First-principles data

[PBE linear response] Co2 V1 Zn1 (No. 225), transition: Néel: Curie-Weiss temperature by linear response = 189 K
[r2SCAN+rVV10] Cr1 F5 Sc1 (No. 15) (remark: the magnetic order is undecided): net magnetic moment = 0.57 μB/atom
[DFT (r2SCAN)] B2 C2 Y1 (No. 127), wavelength: 633, thickness: 10: contrast of the reflectance between polarisations at 633 nm = 22 points
[DFT (r2SCAN)] double perovskite La2NiIrO6: volume = 12.4 Å³/atom
[r2SCAN+rVV10] C13 N2 Rb4 (No. 10): formation energy = -0.18 eV/atom
[DFT (r2SCAN)] defect chalcopyrite mercury gallium sulfide: electronic permittivity by r2SCAN = 6.07
[hybrid DFT (HSE06)] K4Ca2Sb2Te (I4/mmm): calculated band gap = 2.16 eV
[r2SCAN+U] Mn1 Nb1 O6 Sb1 (No. 102): net magnetic moment = 0.00 μB/atom
[DFT (r2SCAN)] B1 C1 V3 (No. 63): density = 5.77 g/cm³, energy above competing phases = 125 meV/atom, cohesive energy = 6.15 eV/atom, states at Fermi level = 0.50 per eV per atom
[r2SCAN+U] Cr1 In2 Mn1 O7 (No. 12): net magnetic moment = 0.45 μB/atom
[r2SCAN+U] Cr1 O6 Rh1 Te1 (No. 102): net magnetic moment = 0.00 μB/atom
[DFT (r2SCAN)] La2 Ni2 O5 (No. 15): net magnetic moment = 0.00 μB/atom
[r2SCAN+U] Cr1 Li1 Mo2 O8 (No. 1): net magnetic moment = 0.00 μB/atom
[DFT (r2SCAN)] Be2(SO4)F2 (I-42d): volume = 11.8 Å³/atom
[hybrid DFT (HSE06)] gamma-lithium aluminium oxide: calculated least direct gap = 6.55 eV
[DFT (r2SCAN)] KNaSiO3 (C2/m): density = 2.44 g/cm³, energy above competing phases = 75 meV/atom, cohesive energy = 4.99 eV/atom
[r2SCAN+U] ZnCrVO5 (C2/c): largest atomic moment = 2.42 μB, magnetisation = 0.00 T, lead of parallel spins over the best other order = -2.9 meV per magnetic atom
[DFT (PBE)] Bi2 Cs2 Mg1 Sr1 (No. 49): volume = 45.4 Å³/atom
[DFT (PBE)] B3 Li11 Si2 (No. 65): formation energy = -0.10 eV/atom
[DFT (r2SCAN)] Ga2 Ti1 Zn3 (No. 129): density = 7.19 g/cm³, cohesive energy = 2.71 eV/atom, states at Fermi level = 0.30 per eV per atom
[DFT (PBE)] Be(HCO2)2 (No. 122): net magnetic moment = 0.00 μB/atom
[DFT (PBE)] F12 Li2 V5 (No. 149): largest atomic moment = 2.26 μB, magnetisation = 0.46 T, lead of parallel spins over the best other order = -66 meV per magnetic atom
[DFT (r2SCAN)] Sn1 V3 (No. 223): formation energy = -0.15 eV/atom; vs lab value: formation enthalpy -66.9 kJ/mol (cubic, 298 K)
[hybrid DFT (HSE06)] Br2 I1 Li6 N1 (No. 12): calculated band gap = 3.55 eV
[DFT (r2SCAN)] Pt2 Sn1 Sr2 (No. 15): formation energy = -0.96 eV/atom
[DFT (r2SCAN)] Al2 Si1 Ti1 (No. 119): formation energy = -0.42 eV/atom
[DFT (r2SCAN)] Ag2 Sc4 Sn2 Zn1 (No. 164), nonmagnetic calculation: volume = 21.7 Å³/atom
[DFT (PBE)] B1 C1 Y1 (No. 63): net magnetic moment = 0.00 μB/atom
[HSEsol] Cu1 Rb2 S4 Ta1 (No. 70): calculated band gap = 3.40 eV
[DFT (r2SCAN)] O2 Zr15 (No. 147): calculated band gap = 0.00 eV
[DFT (r2SCAN)] LiLaEuCd (F-43m): volume = 30.4 Å³/atom
[DFT (r2SCAN)] Ga1 Pt1 Zr1 (No. 190): net magnetic moment = 0.00 μB/atom